Simulation summary

When the band of the bend of OH bonded to Hf and Ta (mixed with the Hf-O stretch of O bonded to Hf and Ta; the lower in wavenumber of 2 such; one mode per cell) at the reacting site after the step Ta-O-H* + HfCl4 → Ta-O-HfCl3* + HCl (earlier: TaCl5 binds at O-H and loses Cl as HCl, then H2O replaces the grafted group's Cl with OH, releasing HCl (four times)) on α-cristobalite SiO₂(101) with a single-silanol density of 4.9 nm⁻² (1.6 nm² supercell) is calculated with PBEsol (remark: not checked against measurements; the product may have lower forms; rough, from few k-points), the in-plane IR intensity per cell (x + y) is 230 km/mol.